## ZrCrGe2 (space group Pbam)
DFT (r2SCAN) results
magnetic moment: 0.00 Bohr magnetons per atom

## potassium thallium lead chloride (KTlPb2Cl6) (space group R3)
r2SCAN+rVV10 results
Pb–Cl nearest-neighbor distance: 2.82 Å
K–Cl nearest-neighbor distance: 3.10 Å
Tl–Cl nearest-neighbor distance: 3.18 Å

## intermetallic Ta2Nb3Mo3 (space group Immm)
DFT (r2SCAN) results
elastic stiffness C11: 353 GPa
elastic stiffness C12: 145 GPa
elastic stiffness C13: 146 GPa
elastic stiffness C22: 287 GPa
elastic stiffness C23: 187 GPa
elastic stiffness C33: 336 GPa

## SnCeOS2 (space group P4/nmm)
DFT (r2SCAN) results
Ce-projected spin moment magnitude from a calculation with spin-orbit coupling: 0.58 Bohr magnetons
total spin mag. moment incl. SO coupling: 0.60 μB per formula unit